Calculated properties

DFT-PBEsol gives a 2D slab of ordered In0.75Ga0.25Se0.75S0.25 (under an in-plane biaxial strain of -0.75%) a valence band maximum below the vacuum level of 6.08 eV.

r2SCAN+rVV10 predicts that a 2D slab of ordered HfNI0.5Br0.5 (remark: doubtful) has a valence band maximum below the vacuum level of 5.57 eV.

hybrid DFT (HSE06) predicts that a 2D slab of InBiNb2S4Se4 (remark: doubtful) has a valence band maximum below the vacuum level of 6.16 eV.

DFT-PBE gives a sheet of B2PN (+1.6% uniaxial strain along a shortest lattice vector) a valence band maximum below the vacuum level of 5.18 eV.